Within r2SCAN+rVV10, tetragonal (P42/nmc) Hf0.5Zr0.5O2 with Ag on 6.25% of the cation sites and compensating vacancies on 4.69% of the O sites (stress-free, one quasi-random Hf15Zr15Ag2O61 cell) (remark: the tetragonal cell is distorted, and is tetragonal only on average) is found to have an average AIM (Bader) charge of Ag of 0.66 e, an average AIM (Bader) charge of Hf of 2.73 e, an average AIM (Bader) charge of Zr of 2.69 e and an average AIM (Bader) charge of O of -1.35 e.